Computed values

BaPbTi2O6 in I4mm, tetragonal (+2% (110) biaxial strain) was studied in DFT (PBE) (remark: doubtful), where its c-axis lattice parameter equals 9.473 Å.
Within DFT (PBEsol), Zn7S4Se3 in R3m (R3m order with 29% unlike pairs) (remark: doubtful) is found to have a c-axis lattice parameter of 66.39 Å.
TaMoN2 in P63/mmc (-0.75% biaxial strain in the (10-10) plane) was studied in r2SCAN meta-GGA, where its c-axis lattice parameter equals 11.39 Å, its calculated density equals 12.25 g cm⁻³, its average nearest-neighbor distance ⟨dNN⟩ equals 2.186 Å, its smallest first-neighbour distance of molybdenum equals 2.209 Å, its longest Mo–neighbour distance in the first coordination sphere equals 2.214 Å and its strain along the (10-10) plane normal equals 0.435 %.
Experiment gives unstrained Fe (Im-3m) a density of 7.86 g/cm³ (pure). Within DFT (PBE), hcp iron (+3% [11-20] uniaxial strain) (remark: doubtful) is found to have a c-axis lattice parameter of 3.865 Å, a calculated density of 8.976 g cm⁻³, an average nearest-neighbor distance ⟨dNN⟩ of 2.400 Å, a smallest first-neighbour distance of iron of 2.400 Å, a longest Fe–neighbour distance in the first coordination sphere of 2.532 Å and a mean ε_trans of -0.662 %.